Calculated properties

La2Pd4P3 (space group I-4m2, No. 119) | DFT-HSE06 (remark: doubtful: it includes the strain energy of another functional's geometry) | ΔE_f -1.30 eV atom⁻¹
Pb2MgGeSe2S2 (space group C2, No. 5) | DFT (LDA) (remark: doubtful: it includes the strain energy of another functional's geometry) | ΔE_f -0.65 eV atom⁻¹
Y2Pd6Si (space group R-3m, No. 166) | SOGGA11 (remark: doubtful: it includes the strain energy of another functional's geometry) | ΔE_f -0.91 eV atom⁻¹
Sc5Bi2Sb2Te (space group C2/m, No. 12) | DFT-r2SCAN | ΔE_f -1.07 eV atom⁻¹
ZrTiSi (space group I4/mmm) | DFT-PBEsol | ΔE_f -0.83 eV atom⁻¹
PdNi2 (space group Immm, No. 71) | MACE-MPA-0 (machine-learned potential) | ΔE_f 0.04 eV atom⁻¹
La4YAu5 (space group P4/mmm) | r2SCAN+SOC (remark: doubtful: it includes the strain energy of another functional's geometry) | ΔE_f -0.88 eV atom⁻¹
MgHgTe2 (space group Pmn21, No. 31) | PET-OMAD-S+D3(BJ) (machine-learned potential) | ΔE_f -0.39 eV atom⁻¹
Mo2STe3 (space group Pm) | rev-vdW-DF2 | ΔE_f -0.42 eV atom⁻¹
Hf2NbVN4 (space group Cm, No. 8) | DFT-r2SCAN | ΔE_f -1.55 eV atom⁻¹
Sc3HfZr2Ir6 (space group Cmmm) | DFT-r2SCAN | ΔE_f -1.02 eV atom⁻¹
Fr2AgAuCl6 (space group I4/mmm, No. 139) | DFT-HSE06 | ΔE_f -1.16 eV atom⁻¹
BaPbSrCaTe4 (space group P2/m, No. 10) | DFT-r2SCAN | ΔE_f -1.60 eV atom⁻¹
BaPtAuBiSb (space group P21/m, No. 11) | SevenNet-l3i5 (machine-learned potential) | ΔE_f -0.67 eV atom⁻¹
Cs4TeSSe4 (space group Cm) | DFT-r2SCAN | ΔE_f -1.00 eV atom⁻¹
Li4CaSb2 (space group R-3m, No. 166) | r2SCAN+rVV10 (remark: doubtful: it includes the strain energy of another functional's geometry) | ΔE_f -0.88 eV atom⁻¹